Q: What does PBEsol on HSE06 geometries give for Al on Si's site next to Cl on C's site in 4H-SiC (P63mc) (4H polytype, charge -1, spin 1/2, on the hexagonal site of C and the quasi-cubic site of Si, about C1 symmetry, nucleus: C with 4 Si at 1.88 to 1.89 Å, 4.39 Å from the atom with the most spin, mean of 2 alike)?
A: The carbon-13 contact hyperfine coupling is 26.4 MHz, the anisotropic ¹³C HFC A_aniso (A∥ = A_iso + 2A_aniso) is 1.18 MHz and the N↑ − N↓ in the atom's Voronoi cell is 0.015 electrons.

Q: What does DD-PBE0 on HSE06 geometries give for a substitutional Nb atom (Nb_{C}) in cubic diamond (C) (charge -1, spin 1, about Td symmetry, nucleus: C with 4 C at 1.49 to 1.56 Å, 2.59 Å from the atom with the most spin, mean of 12 alike)?
A: The carbon-13 contact hyperfine coupling is 28.3 MHz, the anisotropic ¹³C HFC A_aniso (A∥ = A_iso + 2A_aniso) is 1.18 MHz and the N↑ − N↓ in the atom's Voronoi cell is 0.026 electrons.